First-principles data

orthorhombic Al5As3Se3 (No. 25); full matrix elements in PBEsol, on HSE06's bands; electron mobility μe (full matrix elements): 190 cm²/(V s); mobility of holes computed using the full matrix elements: 9 cm²/(V s)
NaZnP (P4/nmm); full matrix elements in PBEsol, on HSE06's bands; electron mobility μe (full matrix elements): 150 cm²/(V s)
orthorhombic BaCaSn (No. 62); full matrix elements in PBEsol, on HSE06's bands; electron mobility μe (full matrix elements): 240 cm²/(V s); mobility of holes computed using the full matrix elements: 40 cm²/(V s)
chalcopyrite N2NaP (No. 122); full matrix elements in PBEsol, on HSE06's bands; electron mobility μe (full matrix elements): 46 cm²/(V s); mobility of holes computed using the full matrix elements: 6 cm²/(V s)
tetragonal NaO2Pr (No. 141); full matrix elements in PBEsol, on HSE06's bands; electron mobility μe (full matrix elements): 86 cm²/(V s)
Sr2BeO3 (Cmce); full matrix elements in PBEsol, on HSE06's bands; electron mobility μe (full matrix elements): 28 cm²/(V s)
Ba2Pb3O8 (C2/m); full matrix elements in PBEsol, on HSE06's bands; electron mobility μe (full matrix elements): 87 cm²/(V s)
trigonal BaZnO2 (barium zincate) (No. 152); full matrix elements in PBEsol, on HSE06's bands; electron mobility μe (full matrix elements): 64 cm²/(V s)
BaHfN2 (P4/nmm); full matrix elements in PBEsol, on HSE06's bands; electron mobility μe (full matrix elements): 83 cm²/(V s)